Calculated properties

With DFT (PBEsol), we obtain for CsTaO₃ (R3̄) an εs of 9.9.
With DFT (PBEsol), we obtain for Na₄Cd₂S₂TeSe (Cm) (remark: doubtful) an εs of 12.3.